First-principles data

Within r²SCAN, a (001)-oriented surface of barium calcium iridium oxide Ba$_{3}$CaIr$_{2}$O$_{9}$ (No. 15) (outermost layer BaO$_{3}$, subsurface Ir) is found to have a workfunction of 4.14 eV.